Computed values

the gas-phase dissociative electron attachment e⁻ + AlCl3(NHMe2) → AlCl2(NHMe2) + Cl⁻ was studied in CCSD(T)//ωB97X-D3(BJ) (remark: not checked against measurements), where its 0 K thermochemical threshold energy equals 1.88 eV.
the aqueous species Ni(C2H7NO)2(H2O)2²⁺ (octahedral, triplet, ligand bound by 2 alcohol OH and 2 amine N, protonated at coordinated alcohol O ×2; ligand, in any protonation state: ethanolamine) was studied in B3LYP-D4/C-PCM with no outer waters, where its maximum harmonic vibrational wavenumber equals 3827 cm^-1.
Within r2SCAN, the C11b MoSi2 (112)[1-10] symmetric tilt GB with Al on Mo sites (solute coverage of 1.22 nm⁻²) (remark: not checked against measurements) is found to have a segregation energy relative to the equivalent site in bulk MoSi2 (negative if bound), most stable site of -1.52 eV.
A Si atom (in C3H9Si; bonded to 3 C, and to O of the surface) of the adsorbed product of the step O-H* + SiMe3(NMe2) → O-SiMe3* + HNMe2 on OH-terminated Si(111) (one OH per surface Si atom) (θ = 0.87 nm⁻²) was studied in r²SCAN ΔSCF on r²SCAN+rVV10 geometries (remark: its lab check passed, but had no case like this; an idealized termination; the product may have lower forms), where its Si 2p3/2 core-level binding energy (CLBE, from the surface's pre-adsorption vacuum level, aligned to one measured peak) equals 105.33 eV, its Si 2p3/2 core-level shift with respect to the substrate line equals 1.71 eV, its initial-state part of BE(Si 2p3/2) − BE(substrate Si 2p3/2) equals -0.13 eV and its relaxation contribution to the Si 2p3/2 chemical shift with respect to the substrate peak equals 1.84 eV.
SrTiO3 perovskite with 2 Gd on Sr sites and 1 strontium vacancy per 8 f.u. (lowest arrangement found, stress-free, space group Pmm2, pseudocubic axes a ≤ b ≤ c) was studied in PBEsol (remark: not checked against measurements; the cell is polar, so this may be a frozen ferroelectric's response; omits the quantum motion that keeps real SrTiO3 non-polar; includes local shifts around the defects), where its ionic dipole moment per unit volume from formal charges equals 39.9 μC/cm².
HfO2:Sr (6.25 cat%) in the monoclinic P21/c phase with compensating V_O on 3.12% of sites (polar-phase (111) in-plane lattice, ε∥ = 0%, this phase in its lowest-energy epitaxial orientation, single quasirandom Hf30Sr2O62 supercell) was studied in r²SCAN+rVV10 (remark: the monoclinic phase is strongly distorted), where its average Born effective charge of Sr equals 2.61 e, its average Born effective charge of Hf equals 5.12 e and its average Born effective charge of O equals -2.56 e.
gaseous Mo(CO)(N2)⁻ (quartet, anion of: carbonyl(dinitrogen)molybdenum) was studied in B2GP-PLYP-D3(BJ)//ωB97X-D3(BJ) (remark: a ground state's spin is unsure), where its E(sextet) − E(quartet) equals 0.17 eV.
oxygen vacancy in amorphous indium–zinc oxide (In:Zn atomic ratio 5:1) (sample #6, 174 atoms) was studied in HISS + transition-state theory with r²SCAN prefactors (remark: a learned potential made the glass; not checked against measurements; the highest saddle's energy is only estimated), where its Arrhenius Ea of defect diffusivity D, charge +2, 100–400 °C equals 1.40 eV and its log₁₀(D₀ / cm² s⁻¹) for charge state +2, 100–400 °C equals -1.1.
An In atom (bonded to 5 O; 3.79 Å from the defect) at interstitial H (charge -1; as a hydroxyl; nearest metals In at 2.6 Å, In at 2.6 Å, Ga at 2.7 Å, Ga at 2.8 Å and In at 2.8 Å) in low-density a-InGaZnO4 model with ρ = 5.24 g·cm⁻³ was studied in r2SCAN (remark: not checked against measurements; a learned potential made the glass; metals trap two of the electrons, and in HSE06 such forms are almost never as stable as charge +1; without the cell's charged background, about 0.2 eV higher per unit of positive charge; with the core hole its sign may differ), where its initial-state indium 1s core-electron binding energy minus its mean value in the film without defects equals -0.17 eV and its initial-state indium 1s core-electron binding energy minus that of the same atom without the defect equals -0.10 eV.
the gas-phase reaction La(dmamp)3 → La(dmamp)2 + dmamp (dmamp: 1-dimethylamino-2-methyl-2-propoxo) was studied in r²SCAN-D4//PBE0-D3(BJ) (remark: not checked against measurements; the functionals disagree widely), where its bond-breaking enthalpy at 298 K equals 463.0 kJ/mol.
Within DD-PBE0, N occupying the oxygen site in amorphous 4:1:1 In-Ga-Zn oxide (per-site values, averaged) (remark: a learned potential made the glass; not checked against measurements, and a related check on crystals missed; the sites that gave a value needn't be typical) is found to have a reaction energy for filling the oxygen vacancy with ½N2 (charge state +2 → -1, Fermi level at the CBM, negative if favorable) of 0.76 eV.
Within optB88-vdW//rev-vdW-DF2, OH on Mo(110) at an initial Cp coverage of 2.3 nm⁻² (1.75 nm² of surface per periodic cell) (remark: the same calculation in rev-vdW-DF2 missed its lab check on clean surfaces) is found to have a formation energy ΔEf with respect to gaseous H2O and H2 of -1.36 eV.